Simulation summary

compound; space group; case; theory; remark; result
GdVO4; P4/nbm; -1% uniaxial strain along [110]; optB86b-vdW+U+SOC; -; "largest spin moment on one atom 6.801 μB; largest orbital moment on one atom, in size 0.007 μB"
RbErTe2; R-3m, #166; -; HISS; -; largest spin moment on one atom 3.013 μB
Na2MoBr6; R-3, #148; -1.5% uniaxial strain parallel to [11-20]; HISS; -; largest spin moment on one atom 1.694 μB
ilmenite-type NaMnCl3; -; -; optB86b-vdW; -; largest spin moment on one atom 4.437 μB
DyTi2Co2; I4/mmm, #139; +1.5% axial strain along [100] at fixed cross-section; PBEsol+U+SOC; -; largest spin moment on one atom 4.929 μB
Fe2Zn2OS3; C222; -; DFT-HSE06; -; largest spin moment on one atom 3.484 μB
Ti3Rh2Ag; P4/mmm; -; r²SCAN+SOC; -; "largest spin moment on one atom 0.778 μB; largest orbital moment on one atom, in size 0.008 μB"
La2GaFeO6; R-3; -; PBE0; not the ground state; largest spin moment on one atom 4.153 μB
CoTaO3; R-3, #148; in the CoVO3 lattice; SCAN+rVV10; -; largest spin moment on one atom 1.897 μB
NaTlFe2S4; C2; -; mTASK; -; largest spin moment on one atom 3.319 μB
MnSbO2I; P21/m, #11; -; PBEsol+SOC; not the ground state; "largest spin moment on one atom 4.355 μB; largest orbital moment on one atom, in size 0.012 μB"
YCrF6; R-3; -4.5% biaxial strain in the (0001) plane; PBE0; -; "largest spin moment on one atom 2.576 μB; energy relative to the unstrained cell 4.371 meV/atom; mean in-plane stress, positive in tension -0.772 GPa"
CaRuO4; I41/a; -1% biaxial strain in the (001) plane; vdW-DF-cx; -; largest spin moment on one atom 0.932 μB
CoSn2I6; C2/m, #12; in the CoPb2I6 lattice; PBEsol+SOC; -; "largest spin moment on one atom 2.261 μB; largest orbital moment on one atom, in size 0.305 μB"
CsCuAlF6; C2, #5; in the CsAgAlF6 lattice; PBEsol+D3; -; largest spin moment on one atom 0.709 μB
Fe2As2O7; C2/m, #12; in the Fe2P2O7 lattice; DFT-HSE06; -; largest spin moment on one atom 3.661 μB
NiYScSiO6; R3; -; PBEsol+SOC; -; "largest spin moment on one atom 1.535 μB; largest orbital moment on one atom, in size 0.135 μB"
Cs2MoOF5; I4mm; -3.6% biaxial strain in the (001) plane; DFT-r2SCAN; -; "largest spin moment on one atom 0.534 μB; energy relative to the unstrained cell 4.339 meV/atom; mean in-plane stress, positive in tension -0.941 GPa"
B2 CoSi; -; -0.75% (001) biaxial strain; r²SCAN+SOC; -; "largest spin moment on one atom 0.921 μB; largest orbital moment on one atom, in size 0.016 μB"
ordered VI1.25Br0.75; Cm, #8; -; HSE06+D3(BJ); not the ground state; largest spin moment on one atom 2.697 μB
Ca2LaRuO6; P-1; -; B3PW91; not the ground state; largest spin moment on one atom 2.176 μB
MoCl3; R-3c; -; DFT-r2SCAN; "not the ground state; doubtful: two programs disagree under PBEsol"; largest spin moment on one atom 2.316 μB
CsLiMnTe2; I-4m2, #119; -1.6% (001) biaxial strain; MS-B86bl; not the ground state; "largest spin moment on one atom 4.395 μB; energy relative to the unstrained cell 2.681 meV/atom; mean in-plane stress, positive in tension -0.659 GPa"
FeCo3Ga4; P4/mmm; -; PBEsol+SOC; -; "largest spin moment on one atom 2.077 μB; largest orbital moment on one atom, in size 0.070 μB"
SrMnSn; P4/nmm, #129; -; HISS; -; largest spin moment on one atom 4.610 μB
W2V2SSe7; P3m1; on the lattice of W2Mo2SSe7; HISS; -; largest spin moment on one atom 1.260 μB
CsAuMnTe2; Cmme, #67; in the CsAuHgTe2 lattice; DFT-HSE06; -; largest spin moment on one atom 4.676 μB
Fr2MnI2Cl4; I4/mmm, #139; -; r²SCAN+SOC; -; "largest spin moment on one atom 3.379 μB; largest orbital moment on one atom, in size 0.015 μB"
FrOsF6; R-3m, #166; +1% (10-10) biaxial strain; DFT-PBEsol; -; "largest spin moment on one atom 1.588 μB; energy relative to the unstrained cell 0.278 meV/atom; mean in-plane stress, positive in tension 0.227 GPa"
BaSr2NiSi2O8; P-3m1, #164; -; PBEsol+U+SOC; -; "largest spin moment on one atom 1.833 μB; largest orbital moment on one atom, in size 0.192 μB"
OsHCl6; C2/m; at 2 GPa; HSE06+D3(BJ); -; largest spin moment on one atom 2.000 μB
LiMnCl6; C2/m, #12; in the LiTcCl6 lattice; rVV10; -; largest spin moment on one atom 2.705 μB